Compound; Space group; System; Functional; Remark; Result
alpha-quartz SiO2; -; Mg_Si-Sn_Si complex, net spin 1 μB at charge +1 and 0 μB at charge 0; DD-r2SCAN; "it has rearranged away from the named sites; the same atoms are lower as another defect; from an extrapolated curve; such barriers missed their lab check, and real ones can be far lower"; classical hole capture barrier at charge 0 from the configuration coordinate diagram 0.30 eV
the gas-phase reaction Rh(MeCp)(cod) + H2 → RhH(cod) + MeCpH; -; cod: 1,5-cyclooctadiene; ωB97M-V//PBE0-D3(BJ); not checked against measurements; "ΔrH(298 K) 207.2 kJ mol⁻¹; Gibbs free energy of reaction at 298 K and 1 bar 184 kJ mol⁻¹; Gibbs free energy of reaction at 500 K and 1 bar 167 kJ mol⁻¹; Gibbs free energy of reaction at 700 K and 1 bar 152 kJ mol⁻¹"
bare Mo(110); -; "tricarbonyl(cycloheptatriene)molybdenum adsorbed on a full inhibitor layer of 3-hexyne (bound by hexyne → C6H9* + ½ H2; 3.3 per nm²), 1.54 nm² cell, gas at 10 Pa"; transition-state theory on rev-vdW-DF2//r2SCAN+rVV10; "not checked against measurements; with estimated vibrations"; log₁₀ of the equilibrium fractional surface coverage of the undissociated molecule at 250 °C, reactions excluded -9.3
Si0.5Ge0.5(100)-(2×1), with one H on each dimer atom; -; "C atom (in C4H10Al; bonded to 2 H, C and Al; one of 2 alike) of reacted AlEt3 (split into C4H10Al (on Ge) and C2H5 (on Si)), coverage 0.82 per nm²"; r2SCAN on r2SCAN+rVV10 geometries; "one random arrangement of the alloy; other products may be lower"; "ground-state Bader charge of C -0.66 e; Bader charge of C with the core hole (hole charge included) -1.35 e; number of electrons gained by the adsorbate on core-hole formation from Bader analysis, which overestimates the charge transfer 0.21"
amorphous Al2O3 with 7.2 OH per nm²; -; inhibitor layer of imidazole (bound by imidazole → imidazole*), 1.11 nm² cell; HSE06-D3(BJ)//r2SCAN+rVV10; "r2SCAN+rVV10 missed its lab check on layers' densities and losses; one more molecule would fit; one patch of a glass that a learned potential made; the slab has a lower form"; saturation coverage, until sites run out or further molecules gain over 0.5 eV less than the first 1.8 molecules per nm²
reaction NH* + O* → OH* + N* on N/Ti-terminated TiN(100); -; -; harmonic transition-state theory on r2SCAN+rVV10//rev-vdW-DF2; the same calculation in rev-vdW-DF2 missed its lab check on barriers; "200 °C forward rate constant per site at unit coverages, log10(k/s⁻¹) -1.8; 300 °C forward rate constant per site at unit coverages, log10(k/s⁻¹) 0.6; 400 °C forward rate constant per site at unit coverages, log10(k/s⁻¹) 2.2; log10 of the backward rate constant in site⁻¹ s⁻¹ at 300 °C and unit coverages 10.4"
CH3C-covered Si-terminated NiSi2(111); -; 1.15 nm² cell; RPBE//rev-vdW-DF2; "not checked against measurements; the surface itself rearranges; lies above a mixture of thinner and denser layers in rev-vdW-DF2"; adlayer formation energy per adsorbate at 3.5/nm², with gaseous CH4 and H2 as reference states 3.10 eV
bond scission of adsorbed CCHCHCCHC that gives CCHCHC* and CHC* on Si-terminated C54-type TiSi2(111); -; -; RPBE//rev-vdW-DF2; "not checked against measurements; the surface itself rearranges"; ΔE_rxn (species adsorbed separately) 0.70 eV
gas-phase dissociative ionization e⁻ + GaMe2(iBu) → GaMe(iBu) + CH3⁺ + 2 e⁻; -; -; B2GP-PLYP-D3(BJ)//ωB97X-D3(BJ); not checked against measurements; thermodynamic threshold (T = 0 K) 12.94 eV
gas-phase reaction Ba(dmap)2 + H2O → Ba(OH)(dmap) + Hdmap; -; dmap: 1-dimethylamino-2-propoxo; r2SCAN-D4//PBE0-D3(BJ); not checked against measurements; ΔrH(298 K) 40.0 kJ mol⁻¹
wurtzite Al0.67Sc0.33N doped with 4.17% B on the cation sites; -; stress-free, one quasi-random Al30Sc16B2N48 cell, lowest unconstrained path found for polarization reversal in 48 formula units; GGA-PBEsol; not checked against measurements; ferroelectric switching barrier 49.6 meV per formula unit
Al3 N4 Y1; Cm; B_N, an ordered alloy, on the 2a site with 2 Al + 2 Y neighbours at a mean 1.99 Å; r2SCAN with HSE06 band edges; such peaks were too low in GaN; emission peak energy for radiative hole capture in charge state +1 1.72 eV
oxygen-vacancy–hydrogen complex near the interface of an amorphous Al2O3 film on amorphous InGaZnO4; -; 1.6 Å into the amorphous InGaZnO4 from interface 2; HSE; one site in one model; "net spin magnetic moment in charge state +1 0.00 μ_B; distance from the H atom to its nearest bonded neighbor, Zn, in the +1 charge state 1.637 angstrom; IAO charge of the H atom, charge state +1 -0.47 e"
amorphous In-Ga-Zn-O (In:Ga:Zn = 1:3:2); -; "Ga atom (bonded to 5 O; 2.93 Å from the defect) at an O vacancy holding one H (charge +1; as H on metal; the missing O was bonded to 3 Ga and 1 Zn; nearest metals Ga at 1.8 Å, Ga at 2.2 Å, Ga at 2.3 Å, Zn at 2.3 Å and Ga at 2.9 Å)"; r²SCAN; "such values missed their lab check; a learned potential made the glass"; "NQCC C_Q for Ga-71 -21.6 MHz; asymmetry parameter of the nuclear quadrupole interaction 0.33"
2H-MoS2; -; Au_Mo, in the growth that favours it most, with chemical potentials relative to the elements of -0.18 eV for Au and -2.97 eV for Mo; r2SCAN+rVV10 with HSE06 band edges; "a lower state may be missing; not checked against measurements"; E_f(q = -2, E_F = E_VBM) 6.27 eV
low-density a-InGaZnO4 (5.53 g/cm³) with interstitial H; -; mean over sites; HSE; "a learned potential made the glass; not checked against measurements; in r2SCAN it would probably ionise first at some sites"; ΔE‡ of the lowest-barrier H hop among metals, defect charge -1 0.92 eV